HSE06 predicts that an interstitial H defect in the near-interface region of a SiO₂/4H-SiC(11-20) stack (interface 1, 1.8 Å into a-SiO₂, charge +1: bonded to 1 O, charge -1: bonded to 1 O, EF at VBM of 4H-SiC, against gas-phase H₂ molecules) (remark: one site in one model; its rebonding leaves an atom further out short of a bond; the defect moves or rebonds away from this site; its depth differs with its charge; not checked against measurements) has a formation energy (charge +1) of -2.73 eV.
HISS gives Ga on As's site near the interface of Al2O3 on cation-terminated In0.5Ga0.5As(001) (2.6 Å into the In0.5Ga0.5As from interface 1, the upper cation-terminated (001) face of In0.5Ga0.5As against Al2O3, at a site bonded to 2 Ga + 2 In, Fermi level at the VBM of In0.5Ga0.5As, against α-Ga and grey As) (remark: one site in one model; includes a wider rearrangement of the stack; a hybrid's energy for a metal is a doubtful reference; not checked against measurements) a formation energy (charge -1) of 2.64 eV.
RPBE//rev-vdW-DF2 gives atomic rhodium on the Si-terminated (011) surface of MnP-type RhSi (lattice axes b < a < c), precovered with 7.6 Cl atoms per nm² (in-plane cell area 1.58 nm²) (remark: the same calculation in rev-vdW-DF2 missed its lab check on clean surfaces; the surface itself rearranges) a formation energy (against Rh(s)) of 0.08 eV and a change in adsorption energy from the clean surface (positive if weaker) of -0.45 eV.
rev-vdW-DF2 gives SiH₃SiH₂SiH₂/C54-TiSi₂(111) (Si termination, N(CH₃)₂ precoverage 3.7 nm⁻²) (in-plane cell area 1.36 nm²) (remark: this method missed its lab check on clean surfaces; the layer rearranges into a higher form than its reference, and a lower one may exist; an adsorbed state may be short-lived) a formation energy (against SiH4(g) and H2(g)) of 0.03 eV and a change in adsorption energy from the clean surface (positive if weaker) of 0.82 eV.
r2SCAN predicts that interstitial oxygen near the interfaces of SiO₂ with the two polar faces of Al₀.₂₅Ga₀.₇₅N (5.1 Å into the Al0.25Ga0.75N from interface 2, the N face, (000-1), of Al0.25Ga0.75N against SiO2, bonded to 2 Al + 2 Ga at charge +2, bonded to 3 Al at charge -2, Fermi level at the VBM of Al0.25Ga0.75N, against O2 molecules) (remark: one site in one model; includes a wider rearrangement of the stack; the defect moves or rebonds away from this site; not checked against measurements) has a formation energy (charge +2) of -1.00 eV and a formation energy (charge +1) of -0.34 eV.
r2SCAN predicts that substitutional C on the Si site near the Al₂O₃/4H-SiC(0001) interface (1.0 Å into the 4H-SiC from interface 1, the Si face, (0001), of 4H-SiC against Al2O3, at a site bonded to 3 C + 1 O, Fermi level at the VBM of 4H-SiC, against graphite and Si) (remark: one site in one model; includes a wider rearrangement of the stack; not converged with the cell's size; an unsure charge correction; not checked against measurements) has a formation energy (charge -2) of 8.48 eV.
optB88-vdW//rev-vdW-DF2 gives SiH₃SiH₂ on Si-terminated TaSi₂(10-12) with 7.9 preadsorbed CH₃ per nm² (in-plane cell area 1.53 nm²) (remark: the same calculation in rev-vdW-DF2 missed its lab check on clean surfaces; the surface itself rearranges; the layer rearranges into a higher form than its reference, and a lower one may exist; an adsorbed state may be short-lived; the layer has a lower arrangement that the search missed) a formation energy (against SiH4(g) and H2(g)) of -0.56 eV.
HSE06 gives interstitial oxygen near the interface between SiO₂ and Si(111) (5.6 Å into amorphous SiO₂ from interface 2, bonded to 2 Si at charge 0 and to 2 Si at charge -2, EF at the Si VBM, O₂ molecule reference) (remark: one site in one model; the defect moves or rebonds away from this site; not checked against measurements) a formation energy (charge 0) of 1.46 eV and a formation energy (charge -1) of 1.73 eV.
rev-vdW-DF2 gives CHOH on the Ru(10-15) surface at a p-cymene precoverage of 0.6 molecules nm⁻² (1.69 nm² cell, cymene: p-cymene) (remark: this method missed its lab check on clean surfaces; the search may have missed a lower arrangement of the layer) a formation energy (against CH4(g), H2O(g) and H2(g)) of 0.82 eV.
r2SCAN predicts that interstitial H near the SiO₂/GaN(1-100) interface (3.3 Å into the amorphous SiO2 from interface 1, bonded to 1 O at charge +1, bonded to 1 Si at charge -1, Fermi level at the VBM of GaN, against H2 molecules) (remark: one site in one model; not checked against measurements) has a formation energy (charge 0) of 2.33 eV and a formation energy (charge -1) of 3.32 eV.
r2SCAN+rVV10//rev-vdW-DF2 predicts that Al(N(CH3)2) adsorbed on Al/Cu-terminated η2-CuAl(001) (axes b < c < a) (remark: the same calculation in rev-vdW-DF2 missed its lab check) has a formation energy (against Al(s), CH4(g), NH3(g) and H2(g)) of 0.88 eV.
r2SCAN+rVV10//rev-vdW-DF2 predicts that adsorbed HCO on a molybdenum (321) surface already covered with 1.2 ethylbenzene molecules per square nanometer (1.67 nm² cell, PhEt: ethylbenzene) (remark: the same calculation in rev-vdW-DF2 missed its lab check on clean surfaces) has a formation energy (against CH4(g), H2O(g) and H2(g)) of 0.24 eV.
rev-vdW-DF2 gives SiClOCH(CH₃)₂* on Si/Ti-terminated Ti₅Si₃(0001) (remark: this method missed its lab check; the program warned about an electronic state) a formation energy (against CH4(g), H2O(g), SiH4(g), HCl(g) and H2(g)) of -1.89 eV.
r2SCAN+rVV10//rev-vdW-DF2 predicts that Rh(CH2CHCHCH2)Cp adsorbed on Rh(111) precovered with 10.2 O per nm² (1.57 nm² cell) (remark: the same calculation in rev-vdW-DF2 missed its lab check on clean surfaces; the slab's lower magnetic state isn't used) has a formation energy (against Rh(CH2CHCHCH2)Cp(g)) of -2.44 eV and a change in adsorption energy from the clean surface (positive if weaker) of 0.85 eV.
HISS predicts that interstitial Cl in amorphous In-Ga-Zn oxide (In:Ga:Zn = 2:1:2) (at a site where it rests at charge -1 as a chloride ion, with Cl bonded to Zn at 2.36 Å, In at 2.58 Å, In at 2.83 Å, Fermi level at the conduction band minimum, against ½Cl2) (remark: a learned potential made the glass; not checked against measurements; one site in one model; includes a lasting rearrangement of the glass) has a formation energy (charge -1) of -2.26 eV.
RPBE//rev-vdW-DF2 gives cyclo[CCHCHCHCH] adsorbed on Mo/N-terminated β-Mo2N(001) (remark: the same calculation in rev-vdW-DF2 missed its lab check) a formation energy (against CH4(g) and H2(g)) of 6.01 eV.